formula, space group, case, functional, remark, result
amorphous Si3N4 with 4.3 NH2 and 4.3 NH per nm² versus amorphous SiO2 with 4.1 OH per nm², -, "initial uptake of HfCl4 after the inhibitor acetylacetone (enol) (100 Pa; a layer with a one-molecule gap in each cell wherever it stays), precursor at 10 Pa", transition-state theory on rev-vdW-DF2//r2SCAN+rVV10 (no better than guessing on published processes), "this method missed its lab check on sticking probabilities; first steps on ideal surfaces, not a film's selectivity; one patch of a glass that a learned potential made; the slab has a lower form; this approach missed its lab check on selectivity; uptake on Si3N4 may be too high", orders of magnitude by which the uptake rate on Si3N4 exceeds that on SiO2 at 150 °C 0.1; orders of magnitude by which the uptake rate on Si3N4 exceeds that on SiO2 at 250 °C 0.4; orders of magnitude by which the uptake rate on Si3N4 exceeds that on SiO2 at 350 °C 1.0
SiH4(ads) → SiH3(ads) + H(ads) on Ru(0001) at an O precoverage of 7.9 nm⁻², -, 1.02 nm² of surface per periodic cell, harmonic transition-state theory on RPBE//rev-vdW-DF2, it may split as it lands, log10 k_fwd (s⁻¹) at 200 °C 13.0; log10 k_fwd (s⁻¹) at 300 °C 13.0; log10 k_fwd (s⁻¹) at 400 °C 13.0
4H-SiC, "P6_3mc, #186", "tin incorporated on the carbon sublattice, 4H structure, h site of the C sublattice, defect charge +1, 1 unpaired e⁻, 1 × 10^20 defects per cm³, scattering by free carriers omitted, mean over directions", r2SCAN + T-matrix and Boltzmann transport, "this method missed its lab check on dopants that give free carriers; the defect's scattering is probably a little low; leaves out scattering by the defect's spin or reorientation; rough, as its electronic state depends on the k-points", lattice thermal conductivity at 300 K with defect scattering from force-constant changes only 181 W/m-K
gaseous SiCpCl3, -, name: trichloro(cyclopentadienyl)silane, binary-encounter-Bethe (BEB) theory on Hartree-Fock orbitals with an ωB97M-V threshold, not checked against measurements, electron-impact total ionization cross section (TICS) at 10 eV 0.244 Å²; electron-impact total ionization cross section (TICS) at 12 eV 0.742 Å²; electron-impact total ionization cross section (TICS) at 15 eV 2.59 Å²; electron-impact total ionization cross section (TICS) at 20 eV 7.41 Å²; electron-impact total ionization cross section (TICS) at 30 eV 14.5 Å²; electron-impact total ionization cross section (TICS) at 50 eV 20.5 Å²
gas-phase FNO2 fragmenting into FNO and atomic oxygen, -, -, B2GP-PLYP-D3(BJ)//ωB97X-D3(BJ), not checked against measurements, bond dissociation energy at 0 K 2.82 eV
cubic AlP, "F-43m, #216", "Sb on Al's site at the intrinsic stacking fault on (111), net charge 0, measured from its energy on the bulk site", HSE06 on r2SCAN geometries (VASP), not checked against measurements, "E_seg (hexagonal stacking, 0.4 Å from the fault midplane toward the cation face) -0.218 eV; site energy at 2.8 Å from the fault center toward the anion face (hexagonal stacking) -0.046 eV"
(2×1)-reconstructed Si(100) surface with each dimer atom capped by one H, -, "O atom (in C3H6O2; bonded to H and C) of reacted EtCOOH (inserted into a surface Si-Si bond), 0.85 nm⁻² coverage", r2SCAN+rVV10, other products may be lower, d(O–H) 0.97 Å; d(O–C) 1.42 Å; vertical offset Δz from the highest non-H atom of the pre-adsorption surface 1.8 Å
Si-C hydrolysis step in acidic wet etching of low-k OSG (modeled by the Si(CH3)2(OH)-CH3 cluster) with aqueous H3O⁺, -, "3 more waters included explicitly, 1 mol dm⁻³ etchant, proceeds dissociatively", ωB97M-V/SMD//B3LYP-D4, "this method missed its lab check; probably too high, as the hydronium must stay beside the bond", reactant complex (RC) electronic energy relative to infinitely separated reactants -34.9 kJ/mol; electronic energy of the first transition state relative to the separated reactants (Si-C breaks and 2 H transfers) 103.5 kJ/mol; electronic energy of the first intermediate relative to the separated reactants (with the bond broken and nothing in its place) 66.8 kJ/mol; second-step (H transfer) transition-state electronic energy relative to the reactants at infinite separation 72.0 kJ/mol; electronic energy of the second intermediate relative to the separated reactants (with the bond broken and nothing in its place) 68.5 kJ/mol; electronic energy of the exit-channel complex relative to the separated-reactant asymptote -117.5 kJ/mol
gaseous ZnCl(OtBu), -, name: (tert-butoxo)chlorozinc, ωB97M-V//ωB97X-D3(BJ), -, O 2p contribution to the orbital from which the electron is removed in vertical ionisation 71 %; C 2p contribution to the orbital from which the electron is removed in vertical ionisation 18 %; hole-orbital RMS radius (vertical ionisation) 1.5 Å
gas-phase reaction Ag(dmap) → Ag + dmap, -, dmap: 1-dimethylamino-2-propoxo, a collision-limit estimate on PBE0-D3(BJ), not checked against measurements, log10 of the upper-bound first-order rate constant (s⁻¹) in the high-pressure limit at 200 °C -3.7; log10 of the upper-bound first-order rate constant (s⁻¹) in the high-pressure limit at 300 °C -0.1; log10 of the upper-bound first-order rate constant (s⁻¹) in the high-pressure limit at 400 °C 2.4
charge-compensated La/Gd co-doped polar orthorhombic ZrO2 (Pca2_1) with La on 3.12% and Gd on 3.12% of cation sites and vacancies on 1.56% of O sites, -, "mechanically free, single Zr30LaGdO63 SQS, monodomain, long axis as 1, polarization as 3, sign of P taken from the fluorite reference", r2SCAN+rVV10, -, clamped-ion piezoelectric stress constant e33 0.61 C/m²; internal-relaxation part of the piezoelectric stress coefficient e33 -2.37 C/m²; clamped-ion elastic stiffness C33 408 GPa
O vacancy with added 2 H near the interface of HfO2 on Si(001), -, "0.3 Å into the amorphous HfO2 from interface 1, the upper (001) face of Si against HfO2", r2SCAN, one site in one model; the passivant doesn't stay bonded at the defect; its depth differs with its charge; the same calculation in HSE06 missed its lab check, "E(+2/0) − EV, with EV of Si 0.36 eV"
CH3CHNCH3/RhAl(110) with mixed Al/Rh termination, -, -, detailed balance with unit sticking on r2SCAN+rVV10//rev-vdW-DF2, the same calculation in rev-vdW-DF2 missed its lab check on binding energies, log10 of the desorption rate constant in s⁻¹ at 200 °C 5.3; log10 of the desorption rate constant in s⁻¹ at 300 °C 7.6; log10 of the desorption rate constant in s⁻¹ at 400 °C 9.1
non-crystalline SiO2 with 4.1 surface OH groups per square nanometer, -, "reaction O-H* + HfCl4 → O-HfCl3* + HCl at a full inhibitor layer of 2,2,6,6-tetramethyl-3,5-heptanedione (enol) (bound by Hthd + OH* → C11H19O2* + H2O; 1.4 per nm²), less one molecule per cell,, cell footprint 1.45 nm², gas pressure set to 10 Pa", transition-state theory on r2SCAN+rVV10, not checked against measurements; one patch of a glass that a learned potential made; the slab has a lower form; with estimated vibrations, "Arrhenius activation energy at 250 °C, relative to the adsorbed state 0.47 eV; log10(A / s⁻¹) for the reaction from the adsorbed state at 250 °C 13.1; log10 of the forward rate constant from the adsorbed state (s⁻¹) at 250 °C 8.5; log10 of the reverse rate constant in s⁻¹ at 250 °C 12.8; Arrhenius activation energy for desorption of the gaseous product at 250 °C 0.30 eV; log10 of the attempt frequency for desorption of the volatile product in s⁻¹ at 250 °C 15.6"
gas-phase reaction TeH(nPr) → TeH + nPr, -, -, CCSD(T)//PBE0-D3(BJ), spin-orbit coupling is treated only roughly, bond dissociation energy at 298 K (as an enthalpy) 218.2 kJ/mol
"Si0.5Ge0.5(100)-(2×1), with one H on each dimer atom", -, "tricarbonyl(trimethylenemethane)ruthenium adsorbed, 1.22 nm² cell, gas at 10 Pa", transition-state theory on ωB97M-V//r2SCAN+rVV10, not checked against measurements; one random arrangement of the alloy, "log10 of the fractional coverage of physisorbed or chemisorbed intact molecules in equilibrium with the gas at 250 °C, not counting reactions -8.7"